When CuCdSi [Fmmm] is calculated with DFT (PBEsol), the volume is 15.8 Å³/atom.